DFT results

GFN1-xTB (tight binding) predicts that gamma-Si3N4 in Fd-3m has a hole mass (harmonic mean over directions) of 0.898 m_e. DFT-PBE predicts that GeSi3C3Sn in Pmm2 has a volume of 14 Å³/atom.